DFT results

Formula  Symmetry  Functional  Remark  Energy of mixing from GeSi3 and GeSn3 in the R3m structure [meV/atom]
Ge2Si3Sn3  R3m, #160  GFN1-xTB (tight binding)  doubtful: the cell and its end members may not have kept one structure  73.46